According to rev-vdW-DF2, solid Zn2(S2CNEt2)2(Et)2 (crystalline molecular solid, P21/c symmetry, primitive-cell Z = 2) (remark: this method missed its lab check on differences between like compounds; melting and decomposition are ignored; this method overstates metal-organics' vapor pressures, on average over tenfold; this functional's sublimation energies depend on the pseudopotentials) has a log10(p<sub>vap</sub>/Pa) at 25 °C of -3.7, a log10(p<sub>vap</sub>/Pa) at 100 °C of 0.6, a log10(p<sub>vap</sub>/Pa) at 150 °C of 2.5, a log10(p<sub>vap</sub>/Pa) at 200 °C of 4.1 and a sublimation point at 1 Torr of 412 K. At the PBE0-D4//rev-vdW-DF2 level, solid Zr(C5H4Me)2Cl2 (molecular crystal, space group Pnma, 4 formula units per primitive cell, hypothetical packing copied from the Hf analogue) (remark: the same calculation in rev-vdW-DF2 missed its lab check on differences between like compounds; melting and decomposition are ignored; this method overstates metal-organics' vapor pressures, on average over tenfold) shows a log10(p<sub>vap</sub>/Pa) at 25 °C of -1.3, a log10(p<sub>vap</sub>/Pa) at 100 °C of 2.3, a log10(p<sub>vap</sub>/Pa) at 150 °C of 3.9, a log10(p<sub>vap</sub>/Pa) at 200 °C of 5.2 and a sublimation point at 1 Torr of 369 K. According to r2SCAN-D4//rev-vdW-DF2, solid Ti(C5H5)2Cl2 (molecular crystal, space group P-1, 4 formula units per primitive cell, hypothetical packing copied from the Zr analogue) (remark: the same calculation in rev-vdW-DF2 missed its lab check on differences between like compounds; melting and decomposition are ignored; this method overstates metal-organics' vapor pressures, on average over tenfold) has a log10(p<sub>vap</sub>/Pa) at 25 °C of -1.9, a log10(p<sub>vap</sub>/Pa) at 125 °C of 2.5, a log10(p<sub>vap</sub>/Pa) at 175 °C of 3.9, a log10(p<sub>vap</sub>/Pa) at 225 °C of 5.0 and a sublimation point at 1 Torr of 388 K. According to PBE0-D4//rev-vdW-DF2, solid Os(C7H8)(C6H8) (C7H8 has SMILES Cc1ccccc1, C6H8 has SMILES C1=CCCC=C1) (molecular solid, space group: P-1, formula units per primitive cell: 2, packing: hypothetical, from the Ru analog) (remark: the same calculation in rev-vdW-DF2 missed its lab check on differences between like compounds; melting and decomposition are ignored; this method overstates metal-organics' vapor pressures, on average over tenfold) has a log10(p<sub>vap</sub>/Pa) at 25 °C of 0.9, a log10(p<sub>vap</sub>/Pa) at 50 °C of 2.1, a log10(p<sub>vap</sub>/Pa) at 100 °C of 4.0, a log10(p<sub>vap</sub>/Pa) at 150 °C of 5.4 and a sublimation point at 1 Torr of 324 K. According to rev-vdW-DF2, Mo<sub>2</sub>O<sub>2</sub>Cl<sub>8</sub> (solid) (molecular crystal, SG P-1, 1 f.u./primitive cell) (remark: this method missed its lab check on differences between like compounds; melting and decomposition are ignored; this functional's sublimation energies depend on the pseudopotentials) has a log10(p<sub>vap</sub>/Pa) at -25 °C of -0.1, a log10(p<sub>vap</sub>/Pa) at 25 °C of 2.4, a log10(p<sub>vap</sub>/Pa) at 75 °C of 4.2 and a sublimation point at 1 Torr of 292 K. At the r2SCAN+rVV10//rev-vdW-DF2 level, solid Sn(Me)3(OH) (chain structure, space group P21, an ordered model of a disordered crystal) (remark: the same calculation in rev-vdW-DF2 missed its lab check on differences between like compounds; melting and decomposition are ignored) shows a log10(p<sub>vap</sub>/Pa) at 0 °C of -2.6, a log10(p<sub>vap</sub>/Pa) at 25 °C of -1.0, a log10(p<sub>vap</sub>/Pa) at 50 °C of 0.3, a log10(p<sub>vap</sub>/Pa) at 100 °C of 2.5 and a sublimation point at 1 Torr of 364 K. At the r2SCAN-D4//rev-vdW-DF2 level, solid Al(C7H9N)Cl3 (C7H9N has SMILES Cc1cncc(C)c1) (molecular solid, space group: P-1, formula units per primitive cell: 2, packing: hypothetical, from the Ga analog) (remark: the same calculation in rev-vdW-DF2 missed its lab check on differences between like compounds; melting and decomposition are ignored; this method overstates metal-organics' vapor pressures, on average over tenfold; a very soft mode may overstate the entropy and pressure) shows a log10(p<sub>vap</sub>/Pa) at 25 °C of -2.3, a log10(p<sub>vap</sub>/Pa) at 100 °C of 1.5, a log10(p<sub>vap</sub>/Pa) at 150 °C of 3.3, a log10(p<sub>vap</sub>/Pa) at 200 °C of 4.7 and a sublimation point at 1 Torr of 388 K. At the PBE0-D4//rev-vdW-DF2 level, Si<sub>2</sub>Br<sub>6</sub> (solid) (molecular crystal, SG C2/m, 1 f.u./primitive cell) (remark: the same calculation in rev-vdW-DF2 missed its lab check on differences between like compounds; melting and decomposition are ignored) shows a log10(p<sub>vap</sub>/Pa) at 25 °C of -1.3, a log10(p<sub>vap</sub>/Pa) at 75 °C of 1.0, a log10(p<sub>vap</sub>/Pa) at 125 °C of 2.6 and a sublimation point at 1 Torr of 381 K. At the r2SCAN+rVV10//rev-vdW-DF2 level, solid Ga(hfac)3 (molecular crystal, space group P21/c, 4 formula units per primitive cell, hypothetical packing copied from the Cr analogue) (remark: the same calculation in rev-vdW-DF2 missed its lab check on differences between like compounds; melting and decomposition are ignored; a very soft mode may overstate the entropy and pressure) shows a log10(p<sub>vap</sub>/Pa) at 0 °C of -7.3, a log10(p<sub>vap</sub>/Pa) at 25 °C of -4.9, a log10(p<sub>vap</sub>/Pa) at 50 °C of -2.8, a log10(p<sub>vap</sub>/Pa) at 100 °C of 0.4 and a sublimation point at 1 Torr of 406 K. According to PBE0-D4//rev-vdW-DF2, solid Sc(hfac)3 (molecular crystal, space group P-3, 6 formula units per primitive cell, hypothetical packing copied from the Mo analogue) (remark: the same calculation in rev-vdW-DF2 missed its lab check on differences between like compounds; melting and decomposition are ignored; this method overstates metal-organics' vapor pressures, on average over tenfold; a very soft mode may overstate the entropy and pressure) has a log10(p<sub>vap</sub>/Pa) at 0 °C of 2.2, a log10(p<sub>vap</sub>/Pa) at 25 °C of 4.0, a log10(p<sub>vap</sub>/Pa) at 50 °C of 5.4, a log10(p<sub>vap</sub>/Pa) at 100 °C of 7.7 and a sublimation point at 1 Torr of 272 K. At the PBE0-D4//rev-vdW-DF2 level, solid Ga2(C8H15N2)2(Et)4 (C8H15N2 has SMILES CCC(C)N=C1CCC[N-]1) (molecular solid, space group: P21/c, formula units per primitive cell: 2, packing: hypothetical, from the Al analog) (remark: the same calculation in rev-vdW-DF2 missed its lab check on differences between like compounds; melting and decomposition are ignored; this method overstates metal-organics' vapor pressures, on average over tenfold) shows a log10(p<sub>vap</sub>/Pa) at 25 °C of -1.3, a log10(p<sub>vap</sub>/Pa) at 75 °C of 1.5, a log10(p<sub>vap</sub>/Pa) at 125 °C of 3.6, a log10(p<sub>vap</sub>/Pa) at 175 °C of 5.2 and a sublimation point at 1 Torr of 361 K. According to PBE0-D4//rev-vdW-DF2, solid Ga(PMe3)Cl3 (molecular crystal, space group P21/m, 2 formula units per primitive cell, hypothetical packing copied from the Al analogue) (remark: the same calculation in rev-vdW-DF2 missed its lab check on differences between like compounds; melting and decomposition are ignored; this method overstates metal-organics' vapor pressures, on average over tenfold) has a log10(p<sub>vap</sub>/Pa) at 25 °C of -4.8, a log10(p<sub>vap</sub>/Pa) at 125 °C of 0.3, a log10(p<sub>vap</sub>/Pa) at 175 °C of 2.0, a log10(p<sub>vap</sub>/Pa) at 225 °C of 3.4 and a sublimation point at 1 Torr of 451 K.